GaTaF6 (gallium tantalum fluoride) (R-3, rhombohedral); r²SCAN; mass density: 5.02 g/cm3; energy relative to competing phases: 36 meV atom⁻¹; cohesive energy of the solid: 5.06 eV/atom
Ti3H (titanium hydride) (P-3m1, trigonal); r²SCAN; mass density: 4.42 g/cm3; energy relative to competing phases: 60 meV atom⁻¹; cohesive energy of the solid: 4.25 eV/atom; DOS at the Fermi level: 0.78 per eV per atom
BiInTe2 (bismuth indium telluride) (Fd-3m, cubic); r2SCAN+rVV10; mass density: 7.32 g/cm3; energy relative to competing phases: 45 meV atom⁻¹; cohesive energy of the solid: 2.84 eV/atom; DOS at the Fermi level: 0.01 per eV per atom
KLa2ThSb2Te2 (R-3m, rhombohedral); r2SCAN+rVV10; mass density: 6.11 g/cm3; energy relative to competing phases: 13 meV atom⁻¹; cohesive energy of the solid: 4.81 eV/atom; DOS at the Fermi level: 0.25 per eV per atom
Nd6CO7 (P312, trigonal); r²SCAN; mass density: 6.69 g/cm3; energy relative to competing phases: 180 meV atom⁻¹
GeO2 (Ia-3d, cubic); r²SCAN; mass density: 3.68 g/cm3; energy relative to competing phases: 208 meV atom⁻¹; cohesive energy of the solid: 4.80 eV/atom; vs expt.: GeO2 (rutile, P42/mnm): cohesive energy = 340.9 kcal/mol; GeO2 (tetragonal, P42/mnm): density = 6.239 g/cm³ (298 K)
Ni4VW3O16 (nickel vanadium tungsten oxide) (C2, monoclinic); r²SCAN; mass density: 7.36 g/cm3; energy relative to competing phases: 32 meV atom⁻¹; cohesive energy of the solid: 5.80 eV/atom
MgUO2Cl4 (C2/m, monoclinic); r2SCAN+rVV10; mass density: 4.16 g/cm3; energy relative to competing phases: -5 meV atom⁻¹; cohesive energy of the solid: 4.84 eV/atom
Li3Ag4Cd6In7S20 (I-4, tetragonal); r2SCAN+rVV10; mass density: 4.45 g/cm3; cohesive energy of the solid: 3.41 eV/atom
Na2Zr2In2N (sodium zirconium indium nitride) (P-3m1, trigonal); r2SCAN+rVV10; mass density: 5.15 g/cm3; energy relative to competing phases: 107 meV atom⁻¹; cohesive energy of the solid: 4.16 eV/atom; DOS at the Fermi level: 0.51 per eV per atom
Ir2Pt2Ga3Ge4 (iridium platinum gallium germanide) (R-3m, rhombohedral); r²SCAN; mass density: 11.37 g/cm3; cohesive energy of the solid: 4.90 eV/atom; DOS at the Fermi level: 0.357 per eV per atom
Mn2ZrTe4 (manganese zirconium telluride) (P2_1/m, monoclinic); r2SCAN+rVV10; mass density: 6.44 g/cm3; energy relative to competing phases: 57 meV atom⁻¹; cohesive energy of the solid: 3.99 eV/atom; DOS at the Fermi level: 0.38 per eV per atom
MoNiPd (Pmmn); r²SCAN; mass density: 10.71 g/cm3; energy relative to competing phases: 32 meV atom⁻¹; cohesive energy of the solid: 4.83 eV/atom; DOS at the Fermi level: 0.63 per eV per atom
Zr2O (zirconium oxide) (P-3m1, trigonal); r²SCAN; mass density: 6.83 g/cm3; cohesive energy of the solid: 6.65 eV/atom; DOS at the Fermi level: 0.279 per eV per atom
Cu18Au6TlTe (copper gold thallium telluride) (Cmcm, orthorhombic); r²SCAN; mass density: 11.77 g/cm3; energy relative to competing phases: 28 meV atom⁻¹; cohesive energy of the solid: 3.69 eV/atom; DOS at the Fermi level: 0.31 per eV per atom
Y-Ir compound Y2Ir (Fm-3m, cubic); r²SCAN; mass density: 7.88 g/cm3; energy relative to competing phases: 43 meV atom⁻¹; cohesive energy of the solid: 5.84 eV/atom; DOS at the Fermi level: 1.07 per eV per atom
Zn3OsW4O16 (zinc osmium tungsten oxide) (P2/c, monoclinic); r2SCAN+U; mass density: 8.69 g/cm3
Ta2Sb3S4 (P-3m1, trigonal); r2SCAN+D4; mass density: 7.32 g/cm3; energy relative to competing phases: 122 meV atom⁻¹; DOS at the Fermi level: 0.46 per eV per atom
Cu12Cd6Sn5MoTe18Se5Br (P1, triclinic); r2SCAN+rVV10; mass density: 6.00 g/cm3; energy relative to competing phases: 91 meV atom⁻¹; cohesive energy of the solid: 3.18 eV/atom
Ti13Se10S16 (P-3m1); r2SCAN+rVV10; mass density: 4.05 g/cm3; energy relative to competing phases: 37 meV atom⁻¹; cohesive energy of the solid: 4.99 eV/atom; DOS at the Fermi level: 0.21 per eV per atom
BaSc2TiReRuGe (P4/nmm, tetragonal); r²SCAN; mass density: 7.10 g/cm3; cohesive energy of the solid: 5.18 eV/atom; DOS at the Fermi level: 0.595 per eV per atom
Ag15HgCd8Ge7BSe32 (P1, triclinic); HSEsol; mass density: 5.88 g/cm3; energy relative to competing phases: 33 meV atom⁻¹
Mn2CrSbO6 (R3, rhombohedral); r2SCAN+U; mass density: 5.55 g/cm3; energy relative to competing phases: -2 meV atom⁻¹
Ti5BSb3 (P6_3/mcm, hexagonal); GGA-PBEsol; mass density: 6.95 g/cm3; energy relative to competing phases: -3 meV atom⁻¹; DOS at the Fermi level: 0.43 per eV per atom